Computed values

Compound & Symmetry & Method & Electrons per atom (filled shells, Ga 4s) & Band centre from the Fermi level (filled shells, Ga 4s) [eV] & Electrons per atom (filled shells, Ga 4p) & Band centre from the Fermi level (filled shells, Ga 4p) [eV] & Electrons per atom (filled shells, Ge 4s) & Band centre from the Fermi level (filled shells, Ge 4s) [eV] \\
\hline
tetragonal La$_{2}$Zn$_{3}$GaGe$_{4}$ & P$\bar{4}$m2 & r²SCAN & 1.2 & -6.79 & 2.0 & -4.74 & 1.5 & -8.97 \\